Simulation summary

r²SCAN predicts that Na$_2$CuP (Cmcm, #63) has a mean Bader effective charge Q$_B$ of Na of 0.81 e, a mean Bader effective charge Q$_B$ of Cu of -0.15 e and a mean Bader effective charge Q$_B$ of P of -1.47 e.
r²SCAN gives Sc$_2$MgGa (Fm$\bar{3}$m, #225) a mean Bader effective charge Q$_B$ of Sc of 1.19 e, a mean Bader effective charge Q$_B$ of Mg of 0.73 e and a mean Bader effective charge Q$_B$ of Ga of -3.12 e.
r2SCAN+rVV10 predicts that C$_{18}$H$_{18}$N$_2$O$_6$ (P$\bar{1}$, #2) has a mean Bader effective charge Q$_B$ of C of 0.40 e, a mean Bader effective charge Q$_B$ of H of 0.16 e, a mean Bader effective charge Q$_B$ of O of -1.22 e and a mean Bader effective charge Q$_B$ of N of -1.33 e.
r²SCAN predicts that Ni$_3$PtGe$_4$ (Pm, #6) has a mean Bader effective charge Q$_B$ of Ni of -0.11 e, a mean Bader effective charge Q$_B$ of Pt of -0.80 e and a mean Bader effective charge Q$_B$ of Ge of 0.28 e.
r2SCAN+rVV10 predicts that Na$_3$PaNp$_2$Se$_6$ (C2/m, #12) has a mean Bader effective charge Q$_B$ of Na of 0.86 e, a mean Bader effective charge Q$_B$ of Pa of 1.98 e, a mean Bader effective charge Q$_B$ of Np of 1.71 e and a mean Bader effective charge Q$_B$ of Se of -1.33 e.
r²SCAN predicts that Sc$_3$Ga$_2$Ge$_3$ (I4cm, #108) has a mean Bader effective charge Q$_B$ of Sc of 1.49 e, a mean Bader effective charge Q$_B$ of Ga of -0.42 e and a mean Bader effective charge Q$_B$ of Ge of -1.21 e.
r²SCAN gives Hf$_4$CuGa (P4/mcc, #124) a mean Bader effective charge Q$_B$ of Hf of 0.76 e, a mean Bader effective charge Q$_B$ of Cu of -1.49 e and a mean Bader effective charge Q$_B$ of Ga of -1.53 e.
r²SCAN gives Ca2Ni3CuSi4 (P-4m2) a mean Bader effective charge Q$_B$ of Ca of 1.37 e, a mean Bader effective charge Q$_B$ of Ni of -0.75 e, a mean Bader effective charge Q$_B$ of Cu of -0.35 e and a mean Bader effective charge Q$_B$ of Si of -0.03 e.
r²SCAN gives SrY$_5$S$_6$ (C2/m, #12) a mean Bader effective charge Q$_B$ of Sr of 1.37 e, a mean Bader effective charge Q$_B$ of Y of 1.75 e and a mean Bader effective charge Q$_B$ of S of -1.69 e.
r²SCAN gives ScZn$_2$Ge$_2$ (Cmcm, #63) a mean Bader effective charge Q$_B$ of Sc of 1.49 e, a mean Bader effective charge Q$_B$ of Zn of -0.02 e and a mean Bader effective charge Q$_B$ of Ge of -0.72 e.
r²SCAN gives CuCo2Cr6Se12 (C2/m) a mean Bader effective charge Q$_B$ of Cu of 0.57 e, a mean Bader effective charge Q$_B$ of Co of 0.84 e, a mean Bader effective charge Q$_B$ of Cr of 1.23 e and a mean Bader effective charge Q$_B$ of Se of -0.80 e.
r²SCAN gives Ni$_3$Cu$_2$Al$_2$ (C2/m, #12) a mean Bader effective charge Q$_B$ of Ni of -0.82 e, a mean Bader effective charge Q$_B$ of Cu of -0.58 e and a mean Bader effective charge Q$_B$ of Al of 1.81 e.
r²SCAN predicts that ScZr$_3$P$_4$ (P2/c, #13) has a mean Bader effective charge Q$_B$ of Sc of 1.66 e, a mean Bader effective charge Q$_B$ of Zr of 1.77 e and a mean Bader effective charge Q$_B$ of P of -1.74 e.
r²SCAN predicts that Mn$_2$FeAs$_2$ (Ibam, #72) has a mean Bader effective charge Q$_B$ of Mn of 0.94 e, a mean Bader effective charge Q$_B$ of Fe of 0.28 e and a mean Bader effective charge Q$_B$ of As of -1.08 e.
r²SCAN predicts that CaLa$_2$Pt (R3m, #160) has a mean Bader effective charge Q$_B$ of Ca of 0.44 e, a mean Bader effective charge Q$_B$ of La of 0.77 e and a mean Bader effective charge Q$_B$ of Pt of -1.98 e.
r2SCAN+rVV10 predicts that Na2CaPuSe4 (P2/m) has a mean Bader effective charge Q$_B$ of Na of 0.86 e, a mean Bader effective charge Q$_B$ of Ca of 1.49 e, a mean Bader effective charge Q$_B$ of Pu of 1.84 e and a mean Bader effective charge Q$_B$ of Se of -1.26 e.
r2SCAN+rVV10 predicts that Cs$_2$NaScBi$_2$ (Ibam, #72) has a mean Bader effective charge Q$_B$ of Cs of 0.68 e, a mean Bader effective charge Q$_B$ of Na of 0.78 e, a mean Bader effective charge Q$_B$ of Sc of 1.51 e and a mean Bader effective charge Q$_B$ of Bi of -1.83 e.
r²SCAN predicts that Ba4Zn2Si21 (Ama2) has a mean Bader effective charge Q$_B$ of Ba of 1.31 e, a mean Bader effective charge Q$_B$ of Zn of 0.03 e and a mean Bader effective charge Q$_B$ of Si of -0.25 e.
r2SCAN+U gives K$_2$NaNpO$_4$ (P2/m, #10) a mean Bader effective charge Q$_B$ of K of 0.82 e, a mean Bader effective charge Q$_B$ of Na of 0.87 e, a mean Bader effective charge Q$_B$ of Np of 2.58 e and a mean Bader effective charge Q$_B$ of O of -1.27 e.
r2SCAN+rVV10 predicts that Ba2ScCl7 (P21) has a mean Bader effective charge Q$_B$ of Ba of 1.64 e, a mean Bader effective charge Q$_B$ of Sc of 2.01 e and a mean Bader effective charge Q$_B$ of Cl of -0.76 e.
r²SCAN gives LaRuB2 (Cmcm) a mean Bader effective charge Q$_B$ of La of 1.23 e, a mean Bader effective charge Q$_B$ of Ru of -0.66 e and a mean Bader effective charge Q$_B$ of B of -0.28 e.
r²SCAN gives LiLaZr$_2$N$_4$ (Cmcm, #63) a mean Bader effective charge Q$_B$ of Li of 0.83 e, a mean Bader effective charge Q$_B$ of La of 1.87 e, a mean Bader effective charge Q$_B$ of Zr of 2.31 e and a mean Bader effective charge Q$_B$ of N of -1.83 e.
r²SCAN predicts that Pd$_6$Cu$_2$Sb (C2/m, #12) has a mean Bader effective charge Q$_B$ of Pd of -0.21 e, a mean Bader effective charge Q$_B$ of Cu of 0.27 e and a mean Bader effective charge Q$_B$ of Sb of 0.69 e.
r²SCAN gives Ba2RhTeO6 (R-3m) a mean Bader effective charge Q$_B$ of Ba of 1.63 e, a mean Bader effective charge Q$_B$ of Rh of 1.20 e, a mean Bader effective charge Q$_B$ of Te of 2.96 e and a mean Bader effective charge Q$_B$ of O of -1.24 e.